Computed values

## ScPt2Si (110) surface (space group Cmcm, orthorhombic)
r2SCAN+rVV10 results
work function: 3.17 eV

## CeRuRh (001) surface (space group Imma, orthorhombic)
r²SCAN results
work function: 3.39 eV

## Cu2InS3 (100) surface (space group Fdd2, orthorhombic)
r²SCAN results
work function: 5.58 eV

## Nb3GeC (space group Cmcm), (131) surface
r²SCAN results
work function: 4.15 eV

## FeB-type titanium monosilicide (210) surface (space group Pnma, orthorhombic)
r2SCAN+rVV10 results
work function: 4.49 eV

## HfZrC (space group Imma), (110) surface
r²SCAN results
work function: 3.60 eV

## Sc2TcSi2 (201) surface (space group P4/mbm, tetragonal)
r²SCAN results
work function: 4.14 eV

## Ta3Ga2N (110) surface (space group P4_132, cubic)
r²SCAN results
work function: 4.24 eV